Calculated properties

Formula & System & Theory & net spin magnetization summed over all Ca sites [electrons] & net spin magnetization summed over all F sites [electrons] & net spin magnetization summed over all O sites [electrons] & net spin magnetization summed over all Y sites [electrons] \\
\hline
cubic Y$_2$O$_3$ & complex of calcium at the yttrium position and fluorine at the oxygen position (CaY–FO), charge state -1, total spin 1/2, Y site with CN = 6 (avg. Y–O 2.28 Å), point group ≈ C1 & PBEsol on HSE06 geometries & 0.00 & 0.08 & 0.36 & 0.56 \\